First-principles data

Calculations on In$_{Hf}$-V$_{O}$ in m-HfO$_{2}$ (charge +2, spin 1/2, on the O site with 3 Hf at a mean 2.08 Å, about C1 symmetry, nucleus: Hf with 7 O at 2.03 to 2.23 Å, 2.19 Å from the atom with the most spin) with PBEsol on HSE06 geometries (remark: the isotropic part lacks core polarization) yield a ¹⁷⁷Hf isotropic hyperfine parameter a$_{iso}$ of -9.61 MHz and a ¹⁷⁷Hf anisotropic hyperfine parameter b (A∥ = a + 2b) of 0.27 MHz.